First-principles data

Task: estimate the r2SCAN meta-GGA result for the 11 O atoms (those within 4 Å of the defect) at an O vacancy (charge 0; the missing O was bonded to 3 Ga; nearest metals Ga at 1.5 Å, Ga at 1.6 Å, Ga at 2.1 Å, Ga at 3.3 Å and Ga at 3.4 Å) in amorphous ternary oxide containing indium and gallium in a mole ratio of 1 to 5 (remark: not checked against measurements; a learned potential made the glass).
Answer: average defect-induced change in the initial-state O 1s binding energy of the same atoms -0.05 eV